Calculated properties

1. a free-standing (101) film of 10 cation layers cut from polar orthorhombic (Pca21) HfO2, polar axis c, bare: one-shot HSE06 on r2SCAN+rVV10 orbitals and geometries (remark: not checked against measurements; includes the effect of the field from its faces' net charge; it may have no barrier to the lower form; only metastable) surface excess energy per unit area relative to the parent crystal, averaged over both sides 2.024 J/m2, E − E(bulk monoclinic P21/c) 531.6 meV per cation
2. unsupported 8-cation-layer (011) slab cleaved from ferroelectric o-Hf<sub>0.5</sub>Zr<sub>0.5</sub>O<sub>2</sub> (Pca21), 1 H<sub>2</sub>O adsorbed for every 37 Å² of each face, alternately stacked Hf and Zr planes, polar direction parallel to c: r2SCAN+rVV10 (remark: not checked against measurements; includes the effect of the field from its faces' net charge; it may have no barrier to the lower form; only metastable) slab energy in excess of the bulk crystal and free H<sub>2</sub>O at 0 K, divided by the total area of both surfaces 1.156 J/m2, ΔE vs. bulk m-phase (P21/c) and free H<sub>2</sub>O at 0 K 376.8 meV per cation, ΔE above the lowest-energy configuration found for the same film 10 meV per cation
3. unsupported 8-cation-layer (011) slab cleaved from ferroelectric o-ZrO<sub>2</sub> (Pca21), polar axis ∥ c, 1×2 cell (76 Å²), OH⁻ adsorption on the (+) face and H⁺ adsorption on the (−) face, 3 each per cell: PBEsol on r2SCAN+rVV10 geometries (remark: not checked against measurements; includes the effect of the field from its faces' net charge; it may have no barrier to the lower form; only metastable) slab energy in excess of the bulk crystal and free H<sub>2</sub>O at 0 K, divided by the total area of both surfaces 0.860 J/m2, ΔE vs. bulk m-phase (P21/c) and free H<sub>2</sub>O at 0 K 306.0 meV per cation